N-doped amorphous In-Zn-O (one N_O, In:Zn = 1:5), charge -1, as a nitride ion, with N bonded to Zn at 1.95 Å, Zn at 1.98 Å, Zn at 2.00 Å, In at 2.19 Å; r2SCAN meta-GGA (remark: a learned potential made the glass); maximum harmonic wavenumber ν̃_max of the defect atoms, host held fixed 573 1/cm; Bader charge on that N atom -1.50 e
oxygen interstitial (O_i) in a-InGaZnO₄ quenched at a rate of 3 K/ps, charge -2, as an oxide ion, with O bonded to In at 2.11 Å, Zn at 2.12 Å, Ga at 2.12 Å, In at 2.16 Å; r2SCAN meta-GGA (remark: a learned potential made the glass); maximum harmonic wavenumber ν̃_max of the defect atoms, host held fixed 485 1/cm; Bader charge on that O atom -1.30 e
O-site N dopant in amorphous InGaZnO (In/Ga/Zn = 3/1/1), charge -1, as a nitride ion, with N bonded to Ga at 1.86 Å, Zn at 1.98 Å, In at 2.18 Å, In at 2.27 Å; r2SCAN meta-GGA (remark: a learned potential made the glass); maximum harmonic wavenumber ν̃_max of the defect atoms, host held fixed 664 1/cm; Bader charge on that N atom -1.55 e
O-site N dopant in amorphous InGaZnO (In/Ga/Zn = 2/1/2), charge -1, as a nitride ion, with N bonded to Ga at 1.89 Å, Zn at 1.92 Å, Zn at 1.92 Å, In at 2.13 Å; r2SCAN meta-GGA (remark: a learned potential made the glass); maximum harmonic wavenumber ν̃_max of the defect atoms, host held fixed 690 1/cm; Bader charge on that N atom -1.58 e
interstitial F in amorphous Ga-Zn oxide (Ga:Zn = 1:1), charge -1, as a fluoride ion, with F bonded to Zn at 1.97 Å, Zn at 2.08 Å, Zn at 2.25 Å; r2SCAN meta-GGA (remark: a learned potential made the glass); maximum harmonic wavenumber ν̃_max of the defect atoms, host held fixed 437 1/cm; Bader charge on that F atom -0.80 e
F_i in a-In-Ga-Zn-O (In:Ga:Zn = 5:1:3), charge -1, as a fluoride ion, with F bonded to In at 2.17 Å, Zn at 2.20 Å, Zn at 2.23 Å; r2SCAN meta-GGA (remark: a learned potential made the glass); maximum harmonic wavenumber ν̃_max of the defect atoms, host held fixed 346 1/cm; Bader charge on that F atom -0.80 e
N-doped amorphous In-Zn-O (one N_O, In:Zn = 1:1), charge -1, as a nitride ion, with N bonded to Zn at 1.89 Å, Zn at 1.95 Å, In at 2.06 Å, In at 2.09 Å; r2SCAN meta-GGA (remark: a learned potential made the glass); maximum harmonic wavenumber ν̃_max of the defect atoms, host held fixed 648 1/cm; Bader charge on that N atom -1.50 e
amorphous indium zinc oxide (In:Zn = 1:2 in atomic ratio) with interstitial oxygen, charge -2, as an oxide ion, with O bonded to Zn at 1.88 Å, Zn at 2.12 Å, In at 2.16 Å, In at 2.45 Å; r2SCAN meta-GGA (remark: a learned potential made the glass); maximum harmonic wavenumber ν̃_max of the defect atoms, host held fixed 571 1/cm; Bader charge on that O atom -1.27 e
O-site N dopant in amorphous InGaZnO (In/Ga/Zn = 1/4/1), charge -1, as a nitride ion, with N bonded to Ga at 1.93 Å, Ga at 1.96 Å, Ga at 2.08 Å, Ga at 2.13 Å; r2SCAN meta-GGA (remark: a learned potential made the glass); maximum harmonic wavenumber ν̃_max of the defect atoms, host held fixed 689 1/cm; Bader charge on that N atom -1.63 e
N-doped amorphous Ga-Zn-O (one N_O, Ga:Zn = 1:2), charge -1, as a nitride ion, with N bonded to Ga at 1.83 Å, Ga at 1.86 Å, Zn at 1.97 Å, Zn at 2.02 Å; r2SCAN meta-GGA (remark: a learned potential made the glass); maximum harmonic wavenumber ν̃_max of the defect atoms, host held fixed 770 1/cm; Bader charge on that N atom -1.61 e
F-doped amorphous In-Zn-O (one F_O, In:Zn = 5:1), charge -1, as a fluoride ion, with two electrons trapped near it, with F bonded to Zn at 2.12 Å, In at 2.15 Å, In at 2.65 Å; r2SCAN meta-GGA (remark: a learned potential made the glass; the ion has left its site, so it's more like an interstitial near a neutral vacancy; in a larger cell the conduction band may take its electrons); maximum harmonic wavenumber ν̃_max of the defect atoms, host held fixed 366 1/cm; Bader charge on that F atom -0.80 e
F-doped amorphous In-Ga-O (one F_O, In:Ga = 1:5), charge +1, as a fluoride ion, with F bonded to Ga at 1.98 Å, In at 2.18 Å; r2SCAN meta-GGA (remark: a learned potential made the glass); maximum harmonic wavenumber ν̃_max of the defect atoms, host held fixed 415 1/cm; Bader charge on that F atom -0.80 e
O-site F dopant in amorphous InGaZnO (In/Ga/Zn = 2/1/3), charge +1, as a fluoride ion, with F bonded to Ga at 1.93 Å, Zn at 2.16 Å, Zn at 2.37 Å, In at 2.56 Å; r2SCAN meta-GGA (remark: a learned potential made the glass); maximum harmonic wavenumber ν̃_max of the defect atoms, host held fixed 380 1/cm; Bader charge on that F atom -0.80 e
Cl-doped amorphous In-Ga-O (one Cl_O, In:Ga = 3:1), charge +1, as a chloride ion, with Cl bonded to In at 2.44 Å, Ga at 2.55 Å, In at 2.60 Å, In at 2.81 Å, In at 2.86 Å; r2SCAN meta-GGA (remark: a learned potential made the glass); maximum harmonic wavenumber ν̃_max of the defect atoms, host held fixed 350 1/cm; Bader charge on that Cl atom -0.67 e
F on O's site in amorphous Ga2O3, charge +1, as a fluoride ion, with F bonded to Ga at 1.94 Å, Ga at 1.97 Å, Ga at 2.22 Å; r2SCAN meta-GGA (remark: a learned potential made the glass); maximum harmonic wavenumber ν̃_max of the defect atoms, host held fixed 446 1/cm; Bader charge on that F atom -0.79 e
O-site Cl dopant in amorphous InGaZnO (In/Ga/Zn = 2/3/1), charge -1, as a chloride ion, with two electrons trapped near it, with Cl bonded to In at 2.51 Å, In at 2.64 Å, Ga at 2.65 Å, In at 2.86 Å; r2SCAN meta-GGA (remark: a learned potential made the glass; the ion has left its site, so it's more like an interstitial near a neutral vacancy); maximum harmonic wavenumber ν̃_max of the defect atoms, host held fixed 290 1/cm; Bader charge on that Cl atom -0.68 e
F_i in a-In-Ga-Zn-O (In:Ga:Zn = 2:2:1), charge -1, as a fluoride ion, with F bonded to In at 2.13 Å, In at 2.16 Å; r2SCAN meta-GGA (remark: a learned potential made the glass); maximum harmonic wavenumber ν̃_max of the defect atoms, host held fixed 380 1/cm; Bader charge on that F atom -0.79 e
O-site F dopant in amorphous InGaZnO (In/Ga/Zn = 4/2/3), charge -1, as a fluoride ion, with two electrons trapped near it, with F bonded to In at 2.14 Å, Zn at 2.20 Å, In at 2.23 Å; r2SCAN meta-GGA (remark: a learned potential made the glass; in a larger cell the conduction band may take its electrons); maximum harmonic wavenumber ν̃_max of the defect atoms, host held fixed 396 1/cm; Bader charge on that F atom -0.82 e
N-doped amorphous In-Ga-O (one N_O, In:Ga = 2:1), charge -1, as a nitride ion, with N bonded to Ga at 1.88 Å, Ga at 1.89 Å, In at 2.06 Å, In at 2.13 Å; r2SCAN meta-GGA (remark: a learned potential made the glass); maximum harmonic wavenumber ν̃_max of the defect atoms, host held fixed 732 1/cm; Bader charge on that N atom -1.60 e
O-site F dopant in amorphous InGaZnO (In/Ga/Zn = 2/1/1), charge +1, as a fluoride ion, with F bonded to Zn at 2.12 Å, In at 2.14 Å, In at 2.31 Å; r2SCAN meta-GGA (remark: a learned potential made the glass); maximum harmonic wavenumber ν̃_max of the defect atoms, host held fixed 416 1/cm; Bader charge on that F atom -0.81 e
one added water molecule (whole or as two hydroxyls) in amorphous In-Ga-Zn oxide (In:Ga:Zn = 1:3:2), charge 0, as two hydroxyls, with O bonded to Zn at 2.03 Å, Zn at 2.07 Å, In at 2.17 Å, and O bonded to Zn at 1.98 Å, Ga at 2.03 Å; r2SCAN meta-GGA (remark: a learned potential made the glass); maximum harmonic wavenumber ν̃_max of the defect atoms, host held fixed 3422 1/cm; average net Bader charge on that O -1.30 e
amorphous gallium zinc oxide (Ga:Zn = 1:5 in atomic ratio) with interstitial fluorine, charge -1, as a fluoride ion, with F bonded to Zn at 2.02 Å, Zn at 2.04 Å, Zn at 2.37 Å; r2SCAN meta-GGA (remark: a learned potential made the glass); maximum harmonic wavenumber ν̃_max of the defect atoms, host held fixed 352 1/cm; Bader charge on that F atom -0.80 e
interstitial O in amorphous In-Ga-Zn oxide (In:Ga:Zn = 1:3:6), charge -2, as an oxide ion, with O bonded to Zn at 1.88 Å, In at 2.04 Å, In at 2.07 Å; r2SCAN meta-GGA (remark: a learned potential made the glass); maximum harmonic wavenumber ν̃_max of the defect atoms, host held fixed 661 1/cm; Bader charge on that O atom -1.27 e
N-doped amorphous In-Ga-O (one N_O, In:Ga = 1:1), charge -1, as a nitride ion, with N bonded to Ga at 1.90 Å, Ga at 1.93 Å, Ga at 2.00 Å; r2SCAN meta-GGA (remark: a learned potential made the glass); maximum harmonic wavenumber ν̃_max of the defect atoms, host held fixed 667 1/cm; Bader charge on that N atom -1.60 e
O-site Cl dopant in amorphous InGaZnO (In/Ga/Zn = 3/2/1), charge +1, as a chloride ion, with Cl bonded to Ga at 2.44 Å, In at 2.49 Å, In at 2.55 Å, In at 2.64 Å; r2SCAN meta-GGA (remark: a learned potential made the glass); maximum harmonic wavenumber ν̃_max of the defect atoms, host held fixed 315 1/cm; Bader charge on that Cl atom -0.61 e
O_i in a-In-Ga-Zn-O (In:Ga:Zn = 5:1:6), charge -2, as an oxide ion, with O bonded to Zn at 2.00 Å, In at 2.16 Å, In at 2.17 Å, In at 2.26 Å; r2SCAN meta-GGA (remark: a learned potential made the glass); maximum harmonic wavenumber ν̃_max of the defect atoms, host held fixed 488 1/cm; Bader charge on that O atom -1.29 e
F on O's site in amorphous In-Ga-Zn oxide (In:Ga:Zn = 1:2:1), charge +1, as a fluoride ion, with F bonded to Zn at 2.00 Å, Zn at 2.05 Å, In at 2.14 Å; r2SCAN meta-GGA (remark: a learned potential made the glass); maximum harmonic wavenumber ν̃_max of the defect atoms, host held fixed 400 1/cm; Bader charge on that F atom -0.77 e
one N atom replacing one O atom in a-In₂O₃, charge -1, as a nitride ion, with N bonded to In at 2.10 Å, In at 2.12 Å, In at 2.15 Å, In at 2.22 Å; r2SCAN meta-GGA (remark: a learned potential made the glass); maximum harmonic wavenumber ν̃_max of the defect atoms, host held fixed 630 1/cm; Bader charge on that N atom -1.53 e
F on O's site in amorphous In-Zn oxide (In:Zn = 1:3), charge +1, as a fluoride ion, with F bonded to Zn at 2.02 Å, Zn at 2.08 Å, Zn at 2.08 Å; r2SCAN meta-GGA (remark: a learned potential made the glass); maximum harmonic wavenumber ν̃_max of the defect atoms, host held fixed 346 1/cm; Bader charge on that F atom -0.79 e
F-doped amorphous In-Ga-O (one F_O, In:Ga = 1:2), charge +1, as a fluoride ion, with F bonded to Ga at 1.86 Å, In at 2.15 Å; r2SCAN meta-GGA (remark: a learned potential made the glass); maximum harmonic wavenumber ν̃_max of the defect atoms, host held fixed 529 1/cm; Bader charge on that F atom -0.79 e
amorphous indium zinc oxide (In:Zn = 2:1 in atomic ratio) with interstitial fluorine, charge -1, as a fluoride ion, with F bonded to In at 2.13 Å, Zn at 2.25 Å, Zn at 2.30 Å; r2SCAN meta-GGA (remark: a learned potential made the glass); maximum harmonic wavenumber ν̃_max of the defect atoms, host held fixed 395 1/cm; Bader charge on that F atom -0.82 e
F_i in a-In-Ga-Zn-O (In:Ga:Zn = 3:1:2), charge -1, as a fluoride ion, with F bonded to Zn at 2.06 Å, In at 2.11 Å; r2SCAN meta-GGA (remark: a learned potential made the glass); maximum harmonic wavenumber ν̃_max of the defect atoms, host held fixed 367 1/cm; Bader charge on that F atom -0.79 e